| Crystal | System | Theory | Remark | Frozen-atom removal energy (to take neutral SiCl3 far away with every atom frozen) [eV] |
|---|---|---|---|---|
| hydrogen-terminated silicon (100)-(2×1) with singly capped dimer atoms, modified by adding 5.1 × 10¹⁴ cm⁻² of HCl | recoil ejection of SiCl3 from the surface, SiCl3 recoiling as a unit along the outward normal, bound to the surface by 1 Si–Si bond, its Si initially 1.07 Å below the uppermost atom, 1.18 nm² supercell at 0 K | RPBE on r²SCAN geometries | the same calculation in r2SCAN missed its lab check on differences between elements' cohesive energies | 2.35 |